Computed values

When Sr3Ni2O12P2 (space group C2/m) is calculated with r²SCAN+U, the volume per atom is 13 Å³ per atom. We ran r²SCAN on InAu3 (space group R-3m) and found that its G is 14 GPa and its Young's modulus E is 41 GPa. When AgBaLiS2 (space group I-4m2) is calculated with HSE, the calculated band gap Eg is 2.3 eV. We ran HSE on InTlRb2H4 (space group Pmmn) and found that its calculated band gap Eg is 1.0 eV.